{"compound": "CHF3 adsorbed on bare rutile SnO2(110)", "system": "coverage 0.78 per nm², intact", "method": "r2SCAN+rVV10", "Bader net charge on the adsorbed molecule or its fragments [e]": 0.00, "vacuum level shift upon adsorption [eV]": -0.27}
{"compound": "Si vacancy with added H near the interface of SiO2 on Si0.75Ge0.25(001) strained to Si", "system": "within Si₀.₇₅Ge₀.₂₅, 3.5 Å from interface no. 1", "method": "HSE06", "remark": "one site in one model; the defect moves or rebonds away from this site; this method missed its lab check", "Fermi contact coupling of 29Si at the atom carrying the most spin, charge state 0 [MHz]": -223.5}
{"compound": "(0001)-oriented wurtzite Al₀.₆₇Sc₀.₃₃N between shorted (111)-oriented platinum electrodes", "system": "8 cation planes thick, ordered alloy with zigzag chains of the rarer cation, fcc Pt strained to fit the film, abrupt single-domain model, with W in place of the metal of the electrode's first plane at its top interface, polarized toward the top interface, planes counted from the interface that the polarization points away from", "method": "r2SCAN+rVV10", "remark": "not checked against measurements; an electrode reconstructed", "average Bader charge of the cations in cation plane 7 [e]": 2.23, "average Bader charge of the cations in cation plane 8 [e]": 2.08}
{"compound": "a-InGaZnO (In:Ga:Zn = 1:3:6)", "system": "metal with a share of the trapped electrons at an O vacancy (charge 0)", "method": "HSE06 ΔSCF on r2SCAN geometries", "remark": "not checked against measurements; a learned potential made the glass; some sites may ionize in a larger cell", "mean In 3d core-level binding-energy shift over 5 In sites (relative to the In mean in the defect-free film) [eV]": -0.38, "In 3d BE shift vs. the defect-free film's In mean (lowest of 5 In sites) [eV]": -0.88, "In 3d binding energy minus its mean over In atoms in the defect-free film, highest of 5 sites where the atom in question is In [eV]": 0.11, "1σ spread of the In 3d core-level binding-energy shift over 5 sites where that atom is In [eV]": 0.40}
{"compound": "niobium subnitride", "space_group": "P3̄1m", "system": "Cl hopping between interstitial positions, kick-out configuration with Cl in place of N at the energy minimum, transport in the fastest direction, lying within the (001) plane", "method": "PBEsol + harmonic transition-state theory on rescaled r2SCAN geometries and vibrations", "remark": "not checked against measurements; the lowest interstitial has a host atom off its site, which may take a high barrier to reach; in the undisturbed crystal it would dissolve less, bind to vacancies more strongly and perhaps move faster; the small cell strains the saddle, raising its energy; most of the impurity would be trapped at vacancies, so a measured diffusivity would be lower; reaching this path from the most stable site may cost more", "base-10 logarithm of the diffusivity D (m²/s) at 100 °C": -24.0, "base-10 logarithm of the diffusivity D (m²/s) at 400 °C": -16.5, "base-10 logarithm of the diffusivity D (m²/s) at 800 °C": -13.1, "Arrhenius activation energy Ea of diffusion at 400 °C [eV]": 1.24, "common logarithm of the diffusion frequency factor D₀ in m²/s at 400 °C": -7.3}
{"compound": "adsorbate-free monoclinic WO₃(001) surface", "system": "ordered monolayer of the carboxylic acid C12H22O2 (R-COOH → RCOO* + H*, R = undec-10-enyl, H* on a surface anion), molecules packed at 3.69 per nm², 2 to a cell", "method": "optB88-vdW on rev-vdW-DF2 geometries", "remark": "not checked against measurements; protons moved, so the layer isn't quite the equation's product", "monolayer formation energy per molecule from the uncoated substrate and the vapor (negative values favorable) [eV]": -2.54}
{"compound": "amorphous form of Ga₂O₃", "system": "O atom (bonded to 4 Ga; 3.74 Å from the defect) at an O vacancy (charge +2; the missing O was bonded to 3 Ga; nearest metals Ga at 1.9 Å, Ga at 1.9 Å, Ga at 2.0 Å, Ga at 3.1 Å and Ga at 3.2 Å)", "method": "r2SCAN", "remark": "not checked against measurements; a learned potential made the glass; without the cell's charged background, about 0.2 eV higher per unit of positive charge; with the core hole its sign may differ", "O 1s BE shift (initial state only) vs. mean O BE of the defect-free film [eV]": 0.71, "initial-state ΔBE(O 1s) vs. the same atom without the defect [eV]": 0.24}
{"compound": "hafnium(IV) silicate", "space_group": "I4₁/amd", "system": "(F_O–Ti_Hf) defect complex, charge 0, spin 1/2, about Cs symmetry, nucleus: O with 1 Si at 1.63 Å, 1 Ti at 2.11 Å and 1 Hf at 2.25 Å, 2.11 Å from the atom with the most spin, mean of 2 alike", "method": "r2SCAN on HSE06 geometries", "remark": "in a test radical the isotropic part was over 25% off the all-electron value", "¹⁷O isotropic hyperfine coupling constant [MHz]": 5.32, "A_dip(¹⁷O) (A∥ = A_iso + 2A_dip) [MHz]": -0.52}
{"compound": "the aqueous cleavage of the Si-N bond of Si(OH)3-NH2 (a cluster model of silicon nitride) by H3PO4 with H3O⁺", "system": "3 further explicit waters, etchant at 1 mol/L, its parts already together, associative path", "method": "LC-ωPBE-D3(BJ)/SMD//B3LYP-D4", "remark": "this method missed its lab check", "Gibbs energy change ΔG for forming the prereaction complex from the separated reactants at 25 °C [kJ/mol]": -21.9, "ΔG‡(TS1) vs. separated reactants (Si–O formation, 25 °C) [kJ/mol]": -2.2, "G_rel of the intermediate (adduct, 25 °C, separated reactants as reference) [kJ/mol]": -36.0, "Gibbs free energy of TS2 (Si–N bond cleavage with H transfer) relative to the separated reactants at 25 °C [kJ/mol]": -7.3, "ΔG(separated reactants → product complex) at 25 °C [kJ/mol]": -85.6}
{"compound": "hydrolysis of the Ge-H bond of GeH(SiH₃)₂-H (a cluster model of SiGe) by water assisted by H₃PO₄ in aqueous solution", "system": "direct mechanism with no adduct intermediate, 3 additional explicit waters, etchant concentration 1 mol/L", "method": "ωB97M-V/C-PCM//B3LYP-D4", "remark": "this method missed its lab check; ωB97M-V's barriers for Ge and SiGe are far above those from measured etch rates", "Gibbs free energy barrier at 25 °C (largest rise from the reactants or any preceding minimum) [kJ/mol]": 152.5, "log10(k_Eyring/s⁻¹) per bond at 25 °C with 1 mol/L etchant": -13.9}
{"compound": "gaseous WCp(NO)", "system": "name: (cyclopentadienyl)(nitrosyl)tungsten", "method": "G0W0@ωB97X-D3(BJ)//ωB97X-D3(BJ)", "remark": "not checked against measurements; a ground state's spin is unsure; spin-contaminated", "ionisation energy of occupied level 13, counted from the highest, degenerate levels grouped [eV]": 14.2, "ionisation energy of occupied level 14, counted from the highest, degenerate levels grouped [eV]": 14.3, "ionisation energy of occupied level 15, counted from the highest, degenerate levels grouped [eV]": 14.3, "ionisation energy of occupied level 16, counted from the highest, degenerate levels grouped [eV]": 15.2, "ionisation energy of occupied level 17, counted from the highest, degenerate levels grouped [eV]": 18.2, "ionisation energy of occupied level 18, counted from the highest, degenerate levels grouped [eV]": 18.6}
{"compound": "the reaction Ir(C2H4)2(acac)* → Ir(C2H4)(acac)* + C2H4* on Ir(111) precovered with 5.6 NH per nm²", "system": "1.61 nm² cell, acac: acetylacetonate", "method": "harmonic transition-state theory on rev-vdW-DF2", "remark": "this method missed its lab check on clean surfaces' barriers; the layer has a lower arrangement that the search missed; the layer rearranges into a higher form than its reference, and a lower one may exist; the search may have missed a lower arrangement of the layer; any barrier to entering the layer is left out; may be too fast, as any rise to the separated fragments isn't counted", "base-10 logarithm of the reaction probability per incident gas molecule at 300 °C, if not blocked by the layer": -3.2}
{"compound": "an N vacancy near the interface of SiO2 on Si3N4 (model 2)", "system": "4.9 Å into the amorphous Si3N4 from interface 2, at a site bonded to 3 Si", "method": "HSE06", "remark": "one site in one model; a metastable level; not converged with the cell's size; this method missed its lab check", "(0/-1) charge transition level above the a-SiO₂ VBM [eV]": 4.69, "EC − Et (0/-1, a-SiO₂) [eV]": 2.78, "(-2/-3) charge transition level above the a-Si₃N₄ VBM [eV]": 3.15, "EC − Et (-2/-3, a-Si₃N₄) [eV]": 1.30, "(-2/-3) charge transition level above the a-SiO₂ VBM [eV]": 5.76, "EC − Et (-2/-3, a-SiO₂) [eV]": 1.71}
{"compound": "Hf(N(CH3)2)Cp(NH) adsorbed on Hf/N-terminated HfN(100)", "method": "rev-vdW-DF2", "longest C–C bond in the adsorbed species [Å]": 1.43}
{"compound": "non-crystalline Ga-Zn oxide of metal composition Ga:Zn = 1:1", "system": "O atom (bonded to 1 Ga and 3 Zn; 3.15 Å from the defect) at an O vacancy with one H 2.8 Å away (charge -1; as H on metal; the missing O was bonded to 2 Ga and 1 Zn; the metals nearest to the vacant site are Ga at 1.5 Å, Zn at 1.9 Å, Ga at 2.1 Å, Zn at 3.3 Å and Ga at 3.4 Å)", "method": "r2SCAN", "remark": "not checked against measurements; a learned potential made the glass; metals trap two of the electrons; without the cell's charged background, about 0.2 eV higher per unit of positive charge; with the core hole its sign may differ", "O 1s BE shift (initial state only) vs. mean O BE of the defect-free film [eV]": -0.14, "initial-state ΔBE(O 1s) vs. the same atom without the defect [eV]": -0.20}
{"compound": "HfC", "space_group": "Fm-3m", "system": "Cl migration by the interstitial mechanism, at rest Cl takes a site of C and pushes that atom out, under 1 bar of Cl2, as if the solution stayed dilute and no compound formed", "method": "r2SCAN+rVV10 + harmonic transition-state theory on rescaled r2SCAN geometries and vibrations", "remark": "not checked against measurements; a lower path may have been missed", "common logarithm of the permeability coefficient in atoms per metre per second at 100 °C": -111.0, "common logarithm of the permeability coefficient in atoms per metre per second at 400 °C": -53.8, "common logarithm of the permeability coefficient in atoms per metre per second at 800 °C": -27.3}
{"compound": "amorphous GeSe₂ network", "system": "one Ne atom, at one cell's bottleneck, in a ring of 10 Ge and 10 Se atoms, centred 2.53 Å from the nearest atom of the undisturbed glass, closest contact Ne to Se 2.77 Å", "method": "r2SCAN+rVV10", "remark": "a learned potential made the glass; the top is approximate, as no saddle converged", "hop length [Å]": 5.1, "largest net host-atom displacement for the hop across the barrier [Å]": 0.4, "activation energy for that single hop out of the shallower well (coarser computational settings) [eV]": 0.21, "single-hop migration barrier from the deeper site (coarser settings) [eV]": 0.49}
{"compound": "wurtzite GaN with Mg on 8.33% of the cation sites and Ti on 8.33% of the cation sites", "system": "(0001) film at -2% biaxial strain, one quasi-random Ga40Mg4Ti4N48 cell, lowest unconstrained path found for polarization reversal in 48 formula units", "method": "LDA", "remark": "not checked against measurements", "polarization reversal barrier [meV per formula unit]": 113.9}
{"compound": "a free-standing (101) film of 8 cation layers cut from polar orthorhombic (Pca21) HfO2", "system": "polar axis c, at -1.5% biaxial strain, bare", "method": "r2SCAN+rVV10", "remark": "not checked against measurements; it may have no barrier to the lower form; only metastable", "mean metal–ligand bond distance ⟨d⟩ in metal layer 1 numbered from the positive polar face [Å]": 2.029, "mean metal–ligand bond distance ⟨d⟩ in metal layer 2 numbered from the positive polar face [Å]": 2.132, "mean metal–ligand bond distance ⟨d⟩ in metal layer 3 numbered from the positive polar face [Å]": 2.103, "mean metal–ligand bond distance ⟨d⟩ in metal layer 4 numbered from the positive polar face [Å]": 2.120, "mean metal–ligand bond distance ⟨d⟩ in metal layer 5 numbered from the positive polar face [Å]": 2.111, "mean metal–ligand bond distance ⟨d⟩ in metal layer 6 numbered from the positive polar face [Å]": 2.111}
{"compound": "(101)-oriented alpha-cristobalite SiO₂ with 4.9 Q3 Si-OH surface sites per nm²", "system": "band of the O-H stretch of hydrogen-bonded OH bonded to Si (the lower in wavenumber of 2 such; one mode per cell) at the reacting site after the step Hf-O-H* + InMe3 → Hf-O-InMe2* + CH4 (earlier: HfCl4 binds at O-H and loses Cl as HCl, then H2O replaces the grafted group's Cl with OH, releasing HCl (three times)), 1.6 nm² supercell", "method": "r2SCAN+rVV10", "remark": "such values missed their lab check in r2SCAN+rVV10; the product may have lower forms", "harmonic vibrational wavenumber ν̃ [1/cm]": 2965, "ω_harm (D in place of H) [1/cm]": 2175}
{"compound": "gaseous HCOF", "system": "name: formyl fluoride", "method": "binary-encounter-Bethe (BEB) theory on G0W0 levels//ωB97X-D3(BJ)", "remark": "not checked against measurements", "electron-impact total ionization cross section (TICS) at 15 eV [Å²]": 0.118, "electron-impact total ionization cross section (TICS) at 20 eV [Å²]": 0.713, "electron-impact total ionization cross section (TICS) at 30 eV [Å²]": 2.12, "electron-impact total ionization cross section (TICS) at 50 eV [Å²]": 3.65, "electron-impact total ionization cross section (TICS) at 70 eV [Å²]": 4.27, "electron-impact total ionization cross section (TICS) at 100 eV [Å²]": 4.52}
{"compound": "4H-SiC", "space_group": "P63mc", "system": "Cl on C's site next to P on C's site, in its lowest form at each charge", "method": "r2SCAN", "remark": "not checked against measurements", "(0/−1) CTL above the VBM [eV]": 2.54, "pressure coefficient of ε(0/-1) − EV [meV/GPa]": 6, "shift per unit pressure of the (0/-1) trap depth measured from the conduction band edge, EC − ET [meV/GPa]": -4}
{"compound": "gas-phase dissociative ionization e⁻ + Se(NH2)(NHtBu) → Se(NHtBu) + NH2⁺ + 2 e⁻", "method": "PBE0-D3(BJ)//ωB97X-D3(BJ)", "remark": "not checked against measurements", "thermochemical threshold at 0 K [eV]": 13.25}
{"compound": "fluorinated wurtzite ZnO(101̄0) slab, 11.9 F per nm²", "system": "O atom (bonded to C, and to Zn of the surface; accepting an H bond from O) of intact adsorbed acetylacetone (enol), surface concentration Γ = 0.75 nm⁻²", "method": "HSE06 ΔSCF on r2SCAN+rVV10 geometries", "remark": "not checked against measurements; the surface is metastable, as it has a lower form; at best metastable, as a reacted form is lower; a bond of the surface opens", "O 1s binding energy shift relative to O bonded to C in gas-phase acetylacetone [eV]": 1.73}